Ru2GaBi (P21) by PET-OMat-S (machine-learned potential) => E<sub>f</sub> 0.21 eV/atom
HfSnSe<sub>2</sub>S<sub>2</sub> (#8) by r²SCAN+D3(BJ)-ATM (remark: doubtful: it includes the strain energy of another functional's geometry) => E<sub>f</sub> -1.11 eV/atom
MgScB<sub>4</sub> (#71) by PBE => E<sub>f</sub> -0.48 eV/atom
3R-Nb<sub>2</sub>CS<sub>2</sub>, sheet, 1-layer-thick film by PET-OMAD-S (machine-learned potential) (remark: doubtful: it includes the strain energy of another functional's geometry) => E<sub>f</sub> -0.98 eV/atom